Task: estimate the DFT-r2SCAN result for SrAg₂BSe₄ (#23).
Answer: unscreened plasma energy of free electrons 2.23 eV, least unscreened plasma energy over polarisations 2.09 eV, lowest plasmon 15.65 eV, sunlight absorbed by an opaque piece 74 %, daylight through a 10 nm film 85 % and width of hyperbolic range 0.00 eV

Task: estimate the DFT-r2SCAN result for Ca₂Ag₇Zn (#115).
Answer: unscreened plasma energy of free electrons 5.44 eV, least unscreened plasma energy over polarisations 5.08 eV, lowest plasmon 3.52 eV, width of clear window above plasmon 0.00 eV, plasmonic quality −ε1/ε2 at 633 nm 1.9 and sunlight absorbed by an opaque piece 21 %